Calculated properties

Mg$_{2}$NbPt$_{3}$Sb$_{3}$ (Cc) | DFT (r2SCAN) | m* of holes at 5° from the c-axis 0.32 m_e | hole effective mass along the b axis 0.76 m_e | m$_{h}$* (5° from a*) 1.4 m_e
CeS$_{2}$Br$_{2}$ (C2/m) | r2SCAN+rVV10 | m*$_{h}$ (∥ [101]) 2.1 m_e | effective mass of holes in a direction inclined at 2° to [10$\bar{1}$] 17 m_e
Ba2VCl6 (P21/c) | r2SCAN+U+rVV10 | hole effective mass along the b axis 39 m_e
C$_{14}$H$_{12}$ClNO (Pc) | r2SCAN+rVV10 | m$_{h}$* (10° from a*) 2.7 m_e | hole effective mass along the b axis 5.5 m_e | m* of holes at 10° from the c-axis 20 m_e
NaUO$_{3}$Cl (P2$_{1}$/m) | r2SCAN+rVV10 | effective mass of holes in the a direction 3.2 m_e | hole effective mass along the b axis 3.5 m_e
C$_{17}$H$_{8}$Fe$_{2}$O$_{5}$ (P$\bar{1}$) | r2SCAN+rVV10 | m*$_{h}$ (∥ [1$\bar{1}$0]) 6.5 m_e | effective mass of holes in a direction inclined at 3° to [110] 22 m_e
ReO$_{3}$F (P2/c) | r2SCAN+rVV10 | m*$_{h}$ (∥ [10$\bar{1}$]) 6.2 m_e | hole effective mass along the b axis 29 m_e | effective mass of holes in a direction inclined at 24° to [101] 34 m_e
Ba$_{3}$YB$_{9}$O$_{18}$ (P6$_{3}$/m) | DFT (r2SCAN) | effective mass of holes in the a–b plane 4.2 m_e
RbHg$_{2}$BSe$_{4}$ (I222) | r2SCAN+rVV10 | hole effective mass along c 0.97 m_e | hole effective mass along the b axis 1.3 m_e | effective mass of holes in the a direction 1.9 m_e
CsMgBr3 (P63/mmc) | r2SCAN+rVV10 | effective mass of holes in the a–b plane 1.4 m_e | hole effective mass along c 2.1 m_e
SiS2-type BeBr$_{2}$ | r2SCAN+rVV10 | effective mass of holes in the a direction 2.2 m_e | hole effective mass along c 2.4 m_e | hole effective mass along the b axis 14 m_e
Ba$_{6}$Zn$_{6}$ZrS$_{14}$ (I4/mcm) | r2SCAN+rVV10 | effective mass of holes in the a–b plane 2.1 m_e | hole effective mass along c 1.7 m_e
RbLiZrS$_{3}$ (P2$_{1}$/m) | DFT (r2SCAN) | m*$_{h}$ (∥ [101]) 0.57 m_e | hole effective mass along the b axis 1.5 m_e
C26H30Co2N16O6 (P-1) | r2SCAN+rVV10 | effective mass of holes in the a direction 6.4 m_e
Gd3YFe4O12 (Pm) | r2SCAN+U | m* of holes at 9° from the c-axis 2.2 m_e | m$_{h}$* (9° from a*) 2.4 m_e | hole effective mass along the b axis 2.5 m_e
ScOF (Fddd) | DFT (r2SCAN) | effective mass of holes in the a direction 1.4 m_e | hole effective mass along c 2.9 m_e | hole effective mass along the b axis 3.2 m_e